Computed values

When CaMoSbO6 (C2/c) is calculated with r²SCAN+U, the elastic stiffness C44 is 38.3 GPa, the elastic stiffness C55 is 44.0 GPa, the elastic stiffness C66 is 63.7 GPa, the elastic stiffness C15 is -15.5 GPa, the elastic stiffness C25 is 12.1 GPa and the elastic stiffness C35 is 1.3 GPa.
We ran r²SCAN on In3Ir2 (Immm, No. 71) and found that its elastic stiffness C44 is 33.1 GPa, its elastic stiffness C55 is 53.8 GPa and its elastic stiffness C66 is 53.3 GPa.
We ran r²SCAN on Sc8As4S3 (C2/m, No. 12) and found that its elastic stiffness C44 is 48.5 GPa, its elastic stiffness C55 is 47.7 GPa, its elastic stiffness C66 is 45.9 GPa, its elastic stiffness C15 is -0.6 GPa, its elastic stiffness C25 is 1.4 GPa and its elastic stiffness C35 is -0.1 GPa.
We ran r²SCAN on SnPt6Y2 (C2/m, No. 12) and found that its elastic stiffness C44 is 25.7 GPa, its elastic stiffness C55 is 41.3 GPa, its elastic stiffness C66 is 75.1 GPa, its elastic stiffness C15 is 9.5 GPa, its elastic stiffness C25 is -4.8 GPa and its elastic stiffness C35 is 9.8 GPa.